DFT results

Formula	System	Functional	Remark	Thermochemical threshold energy at 0 K [eV]
gas-phase dissociative electron attachment e⁻ + TaCl3(OEt) → TaCl3⁻ + OEt	-	r2SCAN-D4//ωB97X-D3(BJ)	not checked against measurements; a ground state's spin is unsure; a structure keeps a stray imaginary mode	3.16
dissociative attachment process e + VO2F → O + VOF⁻ in the gas phase	-	r2SCAN-D4//ωB97X-D3(BJ)	not checked against measurements	4.35
gas-phase electron-impact dissociative ionization e + ZrHF → ZrF⁺ + H + 2e	-	PBE0-D3(BJ)//ωB97X-D3(BJ)	not checked against measurements	9.68
gas-phase DEA reaction SF4Br + e⁻ → SF3Br + F⁻	-	ωB97M-V//ωB97X-D3(BJ)	not checked against measurements; a species has a lower, rearranged form; the neutral has a lower form	-1.89
the gas-phase dissociative ionization e⁻ + MoCl3(OtBu) → MoCl2(OtBu)⁺ + Cl + 2 e⁻	-	r2SCAN-D4//ωB97X-D3(BJ)	not checked against measurements	11.08
gas-phase DEA reaction TeO2(OH)2 + e⁻ → TeO(OH)2 + O⁻	-	PBE0-D3(BJ)//ωB97X-D3(BJ)	not checked against measurements	0.67
the gas-phase dissociative electron attachment e⁻ + WCl5(NHMe) → WCl5⁻ + NHMe	-	B2GP-PLYP-D3(BJ)//ωB97X-D3(BJ)	not checked against measurements	-0.74
polar dissociation of an isolated PtF4 molecule to PtF3⁺ and F⁻ by electron impact	-	PBE0-D3(BJ)//ωB97X-D3(BJ)	not checked against measurements; a ground state's spin is unsure	11.35
the gas-phase ion-pair formation e⁻ + HfHCl → HfH⁺ + Cl⁻ + e⁻	-	B2GP-PLYP-D3(BJ)//ωB97X-D3(BJ)	not checked against measurements	8.45
gas-phase dissociative ionization e⁻ + AuMe(PH3) → AuMe + PH3⁺ + 2 e⁻	-	ωB97M-V//ωB97X-D3(BJ)	not checked against measurements	11.29
gas-phase dissociative ionization e⁻ + Al(allyl)2 → Al(allyl)⁺ (rearranged) + allyl + 2 e⁻	-	B2GP-PLYP-D3(BJ)//ωB97X-D3(BJ)	not checked against measurements	8.68
gas-phase electron-impact dissociative ionization e + MoCl4I → MoCl4⁺ + I + 2e	-	r2SCAN-D4//ωB97X-D3(BJ)	not checked against measurements	9.45
dissociative attachment process e + IrCl(CO)2 → Cl + Ir(CO)2⁻ in the gas phase	-	PBE0-D3(BJ)//ωB97X-D3(BJ)	not checked against measurements	1.96
gas-phase dissociative electron attachment e⁻ + Co(MeCp) → Co⁻ + MeCp	-	B2GP-PLYP-D3(BJ)//ωB97X-D3(BJ)	not checked against measurements	1.98
gas-phase ion-pair formation e⁻ + dmap → CH2NMe2⁻ + MeCHO⁺ + e⁻	parent molecule: 1-dimethylamino-2-propoxyl radical	ωB97M-V//ωB97X-D3(BJ)	not checked against measurements	10.37
gas-phase dissociative electron attachment e⁻ + ZrCl2(OtBu) → ZrCl2⁻ + OtBu	-	r2SCAN-D4//ωB97X-D3(BJ)	not checked against measurements	3.92
gas-phase dissociative ionization e⁻ + SiI(NMe2) → Si(NMe2) + I⁺ + 2 e⁻	-	r2SCAN-D4//ωB97X-D3(BJ)	not checked against measurements	13.38
reaction MnH(CO)(g) + e⁻ → MnH⁻(g) + CO⁺(g) + e⁻	-	B2GP-PLYP-D3(BJ)//ωB97X-D3(BJ)	not checked against measurements; spin-contaminated	13.77
gas-phase dissociative electron attachment e⁻ + BMeCl2 → BMeCl⁻ + Cl	-	PBE0-D3(BJ)//ωB97X-D3(BJ)	not checked against measurements	4.70
gas-phase ion-pair formation e⁻ + MoO2Me → Mo(O)Me⁺ + O⁻ + e⁻	-	ωB97M-V//ωB97X-D3(BJ)	not checked against measurements; unsure, as CCSD(T) disagrees	12.41
the gas-phase dissociative ionization e⁻ + ZrCl3(NHMe) → ZrCl2(NHMe)⁺ + Cl + 2 e⁻	-	PBE0-D3(BJ)//ωB97X-D3(BJ)	not checked against measurements	11.86
gas-phase ion-pair formation e⁻ + W(NMe2) → W⁺ + NMe2⁻ + e⁻	-	B2GP-PLYP-D3(BJ)//ωB97X-D3(BJ)	not checked against measurements	10.83
TiH2 + O⁺ + 2e⁻ channel in the electron ionization of gas-phase Ti(O)H2	-	r2SCAN-D4//ωB97X-D3(BJ)	not checked against measurements	20.89
gas-phase dissociative electron attachment e⁻ + SiMe2(nPr) → SiMe2⁻ + nPr	-	B2GP-PLYP-D3(BJ)//ωB97X-D3(BJ)	not checked against measurements	2.12